First-principles data

When one impact of a neutral 50 eV Ar atom on Si(100)-(2×1), with one F on each dimer atom (incident along the normal, aimed at a point 0.1 Å from the middle of the widest gap between the top atoms, on a line that passes 1.89 Å from Si 1.2 Å below the top and 0.15 Å from Si 2.5 Å below the top, slab at 0 K) is calculated with r²SCAN molecular dynamics (remark: one trajectory, not a mean), the closest-approach distance r_min of the projectile to any fluorine atom is 2.70 Å, the closest-approach distance r_min of the projectile to any silicon atom is 1.38 Å, the maximum Si recoil energy in the slab is 36.10 eV and the maximum F recoil energy in the slab is 0.26 eV.